[Mg(C$_{2}$H$_{5}$O$_{7}$P$_{2}$)(H$_{2}$O)$_{4}$]⁻(aq), octahedral, singlet, ligand bound by 2 phosphoryl O, protonated at alcohol O and phosphoryl O; ligand, in any protonation state: 1-hydroxyethane-1,1-diphosphonate by ωB97M-V/SMD//B3LYP-D4 with no outer waters → lowest Wiberg bond order from Mg to the ligand's phosphoryl O 0.10, highest Wiberg bond order from Mg to the ligand's phosphoryl O 0.11, Wiberg bond order from Mg to water 0.09